{"compound": "Pbcn-phase HfO2 with Sc and W substituting 12.5% and 6.25% of the cations, respectively", "system": "stress-free, one quasi-random Hf26Sc4W2O64 cell", "method": "r2SCAN+rVV10", "average QTAIM atomic charge of Sc [e]": 2.14, "average QTAIM atomic charge of Hf [e]": 2.73, "average QTAIM atomic charge of W [e]": 3.15, "average QTAIM atomic charge of O [e]": -1.34}
{"compound": "antipolar orthorhombic (Pbca) ZrO2 doped with 12.5 cat.% Sc, charge-compensated by oxygen vacancies on 3.12% of the O sites", "system": "clamped to the polar phase's (001) plane at 0% biaxial strain, in its own lowest orientation, one quasi-random Zr28Sc4O62 cell", "method": "r2SCAN+rVV10", "average QTAIM atomic charge of Sc [e]": 2.12, "average QTAIM atomic charge of Zr [e]": 2.68, "average QTAIM atomic charge of O [e]": -1.35}
{"compound": "antipolar orthorhombic (Pbca) HfO2 doped with 6.25 cat.% Sc, charge-compensated by oxygen vacancies on 1.56% of the O sites", "system": "clamped to the polar phase's (001) plane at 0% biaxial strain, in its own lowest orientation, one quasi-random Hf30Sc2O63 cell", "method": "r2SCAN+rVV10", "average QTAIM atomic charge of Sc [e]": 2.12, "average QTAIM atomic charge of Hf [e]": 2.73, "average QTAIM atomic charge of O [e]": -1.37}